MnPS3 (C2/m); r2SCAN+rVV10; mean Bader atomic volume of manganese: 11.6 Å3; mean Bader atomic volume of phosphorus: 10.7 Å3; mean Bader atomic volume of sulfur: 26.6 Å3
HfTiCoRh (F-43m); r2SCAN meta-GGA; interband ε2 at 0.5 eV: 73; interband ε2 at 0.75 eV: 41; interband ε2 at 1 eV: 27; interband ε2 at 1.25 eV: 20; interband ε2 at 1.5 eV: 18; interband ε2 at 2 eV: 18
NiV2F12 (P-1); r2SCAN+U+rVV10; compression modulus: 27 GPa
Cs2USBr5 (I4mm); r2SCAN+U; first-neighbor distance r(U–S): 2.38 Å; first-neighbor distance r(U–Br): 2.77 Å; first-neighbor distance r(Cs–Br): 3.91 Å
Ce3TiSb5 (P6_3/mcm); r2SCAN+rVV10; L* (CIELAB colour): 76; a*: 0.00; yellowness (b*): 2; C* (CIELAB color): 2
Mn3SnO6 (Pc); r2SCAN+U; shear modulus: 74.6 GPa; E-modulus: 192 GPa; Poisson's coefficient ν: 0.29; calculated density: 5.77 g cm⁻³; B: 140 GPa; elastic anisotropy (universal index): 0.52
C16H16Cl4N2O6U (P-1); r2SCAN+rVV10; number of 3p electrons per chlorine atom in filled states: 5.5; barycentre of the filled part of the Cl 3p band referenced to the valence band edge Ev: -0.95 eV
C18H12F4 (P-1); r2SCAN+rVV10; hole effective mass at 13° from [1−10]: 0.33 m_e; hole mass 4° off the c-axis: 2.5 m_e; hole effective mass at 21° from [11−1]: 10 m_e
K3TbY2S6 (C2/m); r2SCAN+rVV10; me*[100]: 0.51 m_e; effective electron mass in the b direction: 0.51 m_e; electron effective mass perpendicular to the ab plane: 0.73 m_e
CdSbAt (P21/m); r2SCAN+rVV10; heat of formation: -0.26 eV per atom
CaAlIO6 (P-31c); r2SCAN meta-GGA; n-type DOS effective mass: 0.73 m_e; NC (300 K): 1.6e+19 cm^-3; gap to the next-higher conduction band: 0.28 eV; valence-band hole effective mass: 8.8 m_e; m*_DOS,h: 26 m_e; hole effective density of states (Nv) at 300 K: 3.3e+21 cm^-3
Y4Cu3Au (Pmm2); r2SCAN meta-GGA; stiffness coefficient c44: 26.9 GPa; stiffness coefficient c55: 3.6 GPa; stiffness coefficient c66: 36.7 GPa